compound  symmetry  system  theory  remark  anisotropic HFCC b(⁴⁷Ti) in A∥ = A_iso + 2b [MHz]
rutile (titanium(IV) oxide)  -  missing O atom (v_O), charge +1, spin 1/2, about Cs symmetry, nucleus: Ti with 6 O at 1.87 to 2.02 Å, 2.82 Å from the atom with the most spin  PBEsol on HSE06 geometries  hardly checked against measurements for such a metal; the defect's images may have set the spin's place; its structure isn't quite that of the measured centre; the orbital term is left out, and may be large  -2.07
beta-Si3N4  P63/m  Ti on Si's site next to a vacancy of N, charge 0, spin 1/2, on the N site with 3 Si at a mean 1.73 Å, about Cs symmetry, nucleus: Ti with 4 N at 1.91 to 2.75 Å, part of the defect and with the most spin  DD-PBE0 on HSE06 geometries  transition-metal guests' couplings missed their lab check; the orbital term is left out, and may be large  -9.33